DFT results

crystal & symmetry & theory & result \\
\hline
tetragonal Al$_5$P$_4$Sb & I-4 & GGA-PBEsol & elastic constant C$_{13}$ 59.74 GPa; elastic constant C$_{33}$ 116.5 GPa; elastic constant C$_{44}$ 53.92 GPa; Poisson's ratio (Hill) 0.275; hardness (Vickers, empirical estimate) 6.270 GPa; aggregate compressional wave velocity V$_P$ 6.819 km/s \\
tetragonal Ga$_2$CdTi & P4/mmm & GGA-PBEsol & elastic constant C$_{13}$ 65.81 GPa; elastic constant C$_{33}$ 188.5 GPa; elastic constant C$_{44}$ 47.59 GPa; Poisson's ratio (Hill) 0.278; aggregate compressional wave velocity V$_P$ 4.840 km/s; polycrystalline shear wave velocity 2.684 km/s \\
tetragonal CuPd$_2$Sc & P4/mmm & r²SCAN & elastic constant C$_{13}$ 119.3 GPa; elastic constant C$_{33}$ 215.3 GPa; elastic constant C$_{44}$ 61.47 GPa; Poisson's ratio (Hill) 0.326; aggregate compressional wave velocity V$_P$ 5.086 km/s; polycrystalline shear wave velocity 2.586 km/s \\
tetragonal ZnBeSi$_2$As$_4$ & I-4 & GGA-PBEsol & elastic constant C$_{13}$ 54.98 GPa; elastic constant C$_{33}$ 127.3 GPa; elastic constant C$_{44}$ 64.39 GPa; Poisson's ratio (Hill) 0.234; aggregate compressional wave velocity V$_P$ 5.723 km/s; polycrystalline shear wave velocity 3.374 km/s \\
trigonal KSbS$_2$ & P-3m1 & DFT-LDA & elastic constant C$_{13}$ 28.81 GPa; elastic constant C$_{33}$ 81.88 GPa; elastic constant C$_{44}$ 26.45 GPa; Poisson's ratio (Hill) 0.276; aggregate compressional wave velocity V$_P$ 4.658 km/s; polycrystalline shear wave velocity 2.592 km/s \\
tetragonal Ca$_2$Ba$_2$As$_2$O & I4/mmm & HSE & elastic constant C$_{13}$ 21.89 GPa; elastic constant C$_{33}$ 82.72 GPa; elastic constant C$_{44}$ 26.02 GPa; Poisson's ratio (Hill) 0.216; aggregate compressional wave velocity V$_P$ 4.528 km/s; polycrystalline shear wave velocity 2.724 km/s \\
trigonal V$_2$HfS$_4$Se$_2$ & P-3m1 & rVV10 & elastic constant C$_{13}$ 15.95 GPa; elastic constant C$_{33}$ 43.70 GPa; elastic constant C$_{44}$ 12.90 GPa; maximum atom-resolved spin moment 1.110 μB; Poisson's ratio (Hill) 0.254 \\
Ga2AlBN4 & P-42m & DFT-LDA & elastic constant C$_{13}$ 177.9 GPa; elastic constant C$_{33}$ 350.2 GPa; elastic constant C$_{44}$ 197.4 GPa; Poisson's ratio (Hill) 0.244; hardness (Vickers, empirical estimate) 22.27 GPa; aggregate compressional wave velocity V$_P$ 9.168 km/s \\
hexagonal PbCdSSe & P-6m2 & DFT-LDA & elastic constant C$_{13}$ 54.13 GPa; elastic constant C$_{33}$ 134.5 GPa; elastic constant C$_{44}$ 13.35 GPa; Poisson's ratio (Hill) 0.381; aggregate compressional wave velocity V$_P$ 3.533 km/s; polycrystalline shear wave velocity 1.547 km/s \\
tetragonal Pd$_2$HfAg & P4/mmm & GGA-PBEsol & elastic constant C$_{13}$ 112.7 GPa; elastic constant C$_{33}$ 277.1 GPa; elastic constant C$_{44}$ 68.69 GPa; ħω_p (directional average) 4.830 eV; ω$_p$ (basal plane) 5.171 eV; bare c-axis plasma frequency ω$_p$,c 4.063 eV \\
tetragonal ZnPt$_2$Ir & P4/mmm & HSE & elastic constant C$_{13}$ 200.5 GPa; elastic constant C$_{33}$ 365.7 GPa; elastic constant C$_{44}$ 136.0 GPa; Poisson's ratio (Hill) 0.323; aggregate compressional wave velocity V$_P$ 4.601 km/s; polycrystalline shear wave velocity 2.355 km/s \\
WNi3 & I4/mmm & HSE & elastic constant C$_{13}$ 210.7 GPa; elastic constant C$_{33}$ 387.6 GPa; elastic constant C$_{44}$ 153.8 GPa; Poisson's ratio (Hill) 0.330; aggregate compressional wave velocity V$_P$ 5.654 km/s; polycrystalline shear wave velocity 2.846 km/s \\
rhombohedral CdMgLi$_2$N$_2$ & R3m & GGA-PBEsol & elastic constant C$_{13}$ 80.22 GPa; elastic constant C$_{33}$ 146.3 GPa; elastic constant C$_{44}$ 79.47 GPa; Poisson's ratio (Hill) 0.262; aggregate compressional wave velocity V$_P$ 6.310 km/s; polycrystalline shear wave velocity 3.586 km/s \\
rhombohedral GaZnCuBa & R3m & GGA-PBEsol & elastic constant C$_{13}$ 19.21 GPa; elastic constant C$_{33}$ 77.94 GPa; elastic constant C$_{44}$ 10.85 GPa; Poisson's ratio (Hill) 0.301; aggregate compressional wave velocity V$_P$ 3.636 km/s; polycrystalline shear wave velocity 1.939 km/s \\
ScInN2 & R-3m & GGA-PBEsol & elastic constant C$_{13}$ 102.3 GPa; elastic constant C$_{33}$ 358.8 GPa; elastic constant C$_{44}$ 86.02 GPa; Poisson's ratio (Hill) 0.263; aggregate compressional wave velocity V$_P$ 7.230 km/s; polycrystalline shear wave velocity 4.099 km/s \\
CsHI2 & I4/mcm & HSE & elastic constant C$_{13}$ 4.61 GPa; elastic constant C$_{33}$ 10.07 GPa; elastic constant C$_{44}$ 3.30 GPa; Poisson's ratio (Hill) 0.284; aggregate compressional wave velocity V$_P$ 1.844 km/s; polycrystalline shear wave velocity 1.012 km/s \\